Calculated properties

r²SCAN predicts that Tb3Al6C6H2 in R-3m has a largest {hkl} Wulff area fraction of 47 % and an elongation of the equilibrium crystal shape of 1.